Simulation summary

Cd<sub>2</sub>HgTe<sub>3</sub>, (010) thin film, about 14 Å thick ({110} on the underlying cubic axes), with Se for the outermost Te by DFT-PBEsol → ionization energy 5.21 eV
(11-20)-oriented RaPbTeO<sub>6</sub> surface (P312, trigonal), 11.0 Å film by DFT-HSE06 → ionization energy 7.95 eV